r²SCAN run on Cd5ZnO6 (space group C2/m) finished: K0 = 152 GPa
PBEsol run on Zr21Si6C6N22 (space group P-3m1) finished: formation energy = -1.54 eV/atom